formula, symmetry, system, method, remark, result
Ni5Pt2Fe, P4/mmm, "point defect Pd_Ni (next to 8 Ni and 4 Pt), 20% Pd", DFT (PBEsol), -, lattice constant a 5.269 Å; unit-cell edge length c 3.547 Å; average distance from the impurity site to the 12 nearest atoms 2.633 Å; volume change per atom 4.570 %
AlGa2N3, Cmc2_1, -, DFT (PBEsol), -, lattice constant a 3.158 Å; lattice parameter b 16.39 Å; unit-cell edge length c 5.126 Å
MoSi2C3, P3m1, "point defect Al_Si (site 2 of 4), 1 in 16", DFT (PBE), -, lattice constant a 3.120 Å; unit-cell edge length c 16.09 Å; average distance from the impurity site to the 4 nearest atoms 2.003 Å; volume change per atom 0.592 %
CuAu-ordered GaInP2, P-4m2, "point defect Sn_In, 1 in 8", DFT (PBEsol), -, lattice constant a 3.996 Å; unit-cell edge length c 5.712 Å; average distance from the impurity site to the 4 nearest atoms 2.541 Å; volume change per atom 0.705 %
MgCuO2, I41/amd, -, DFT-LDA, -, lattice constant a 3.999 Å; D_calc 5.493 g/cm^3; nearest-neighbor distance averaged over all atoms 2.003 Å; minimum distance between any two atoms 2.003 Å
NbTaAsP, Imm2, -, DFT (PBE), -, lattice constant a 3.374 Å; lattice parameter b 3.433 Å; unit-cell edge length c 11.59 Å
Ti2NiMnO6, R3, "substitutional vanadium impurity at the Ti site (site 1 of 2), 1 in 8", DFT (PBEsol), not the ground state, lattice constant a 5.022 Å; unit-cell edge length c 13.87 Å; average distance from the impurity site to the 6 nearest atoms 1.935 Å; volume change per atom -0.559 %
GaAlN2, P3m1, -, DFT (PBE), -, lattice constant a 3.164 Å; unit-cell edge length c 15.51 Å
NaCoF4, Cmmm, "O substituting for F (next to 1 Co), 12.5% O", DFT (PBEsol), -, lattice constant a 6.826 Å; lattice parameter b 7.111 Å; unit-cell edge length c 3.111 Å; mean distance between the dopant and the closest atom 1.607 Å; volume change per atom -1.346 %
GaInAsSb, Pmn2_1, -, DFT (PBEsol), -, lattice constant a 4.295 Å; lattice parameter b 8.697 Å; unit-cell edge length c 6.042 Å; D_calc 5.610 g/cm^3; nearest-neighbor distance averaged over all atoms 2.557 Å; average distance between Sb and its 4 nearest neighbours 2.749 Å
TiVHf2Si4, Pm, "point defect W_V, 1 in 4", DFT (PBEsol), -, lattice constant a 5.050 Å; lattice parameter b 3.692 Å; unit-cell edge length c 6.573 Å; average distance from the impurity site to the 7 nearest atoms 2.651 Å; volume change per atom 0.158 %
GaBP2, P3m1, "point defect Se_P (next to 3 B and 1 Ga), under +0.5% of biaxial strain in the (0001) plane, 1 in 18", DFT (PBEsol), -, lattice constant a 3.509 Å; unit-cell edge length c 5.913 Å; average distance from the impurity site to the 4 nearest atoms 2.375 Å; volume change per atom 0.134 %
Pd2Pt3, C2/m, -, DFT (PBEsol), -, lattice constant a 9.161 Å; lattice parameter b 2.753 Å; unit-cell edge length c 6.731 Å; D_calc 17.92 g/cm^3; nearest-neighbor distance averaged over all atoms 2.732 Å; cell angle beta (conventional cell) 119.4 °
Al4Ba, I4/mmm, "point defect K_Ba, 1 in 5", DFT (PBEsol), -, lattice constant a 4.489 Å; unit-cell edge length c 11.37 Å; average distance from the impurity site to the 16 nearest atoms 3.529 Å; volume change per atom -0.542 %
Ga3P2N, Cc, -, DFT (PBE), -, lattice constant a 6.336 Å; lattice parameter b 11.01 Å; unit-cell edge length c 6.292 Å; D_calc 4.558 g/cm^3; nearest-neighbor distance averaged over all atoms 2.122 Å; cell angle beta (conventional cell) 108.9 °
CuAu-ordered AlInAs2, P-4m2, under +2% of biaxial strain in the (001) plane, DFT (PBE), -, lattice constant a 4.290 Å; unit-cell edge length c 5.835 Å